DFT results

[r2SCAN] Mg2HfTiP3N (space group C2/m) (remark: doubtful: the cell and its end members may not have kept one structure): enthalpy of mixing ΔH_mix from the P1̄ end members Mg₂HfTiN₄ and Mg₂HfTiP₄ = 253.9 meV/atom